DFT results

r2SCAN predicts that MoRuGe₄ (P2₁/m) has a formation energy per atom of -0.08 eV per atom.

PBEsol gives Cs₂K₃NaI₆ (Cm) an electron effective mass m* of 0.32 mₑ.